Formula & Symmetry & Method & r2SCAN Sommerfeld coefficient [mJ/(mol K²)] \\
\hline
trigonal Be$_4$Si$_2$C$_5$ & P$\bar{3}$m1, trigonal & r2SCAN with the coupling to phonons & 9.15 \\
hexagonal Nb$_2$B$_2$C & P$\bar{6}$m2, hexagonal & r2SCAN with the coupling to phonons & 6.05 \\